Simulation summary

SrMoIr in P4/nmm by PET-OMAD-S (machine-learned potential) -> volume 23.4 A^3/atom
D022 Ni3V by OFR2 -> average Fermi velocity 2.789 10⁵ m/s